| compound | symmetry | method | result |
|---|---|---|---|
| La2AuGaAl6 | P4mm, No. 99 | r²SCAN | ρλ along the worst axis 59.9 ×10⁻¹⁶ Ω m² |
| PbTh(AsO4)2 | C2/m | r²SCAN shifted to the HSE06 gap + SOC | direct absorption onset at α = 1 μm⁻¹ 5.16 eV; theoretical excess of the optical onset over the energy gap 0.01 eV; direct absorption onset at α = 10 μm⁻¹ 5.25 eV; α_direct at λ = 589 nm 0.00 per μm; maximum theoretical PV efficiency for a 0.5-micrometer-thick absorber (direct absorption only) 0.0 % |